DFT results

LaAg2KCl6 (R3) / r2SCAN+rVV10 / average volume per atom: 27.7 Å³/atom
ZnPt4Pd3 (C2/m) / DFT (r2SCAN) / average volume per atom: 14.9 Å³/atom
Al2Pt3Ni (Cmmm) / DFT (r2SCAN) / average volume per atom: 13.7 Å³/atom
GaCu3Ca2 (P6_3/mmc) / DFT (r2SCAN) / average volume per atom: 17.7 Å³/atom
CuYTe2 (P2/m) / r2SCAN+rVV10 / average volume per atom: 27.5 Å³/atom
CdTbRbBr6 (P-31c) / r2SCAN+rVV10 / average volume per atom: 36.3 Å³/atom
Zr3Sc (Pmm2) / DFT (r2SCAN) / average volume per atom: 23.6 Å³/atom
Tl2Cr2GeTe6 (C2/m) / r2SCAN+rVV10 / average volume per atom: 29.4 Å³/atom
K3La2CeS6 (C2/m) / r2SCAN+rVV10 / average volume per atom: 28.4 Å³/atom
Rh3MoV2 (P4/mmm) / DFT (r2SCAN) / average volume per atom: 13.8 Å³/atom
CrRbP2Se5S2 (C2) / r2SCAN+rVV10 / average volume per atom: 26.5 Å³/atom
Zn3Pd2 (R-3m) / DFT (r2SCAN) / average volume per atom: 14.0 Å³/atom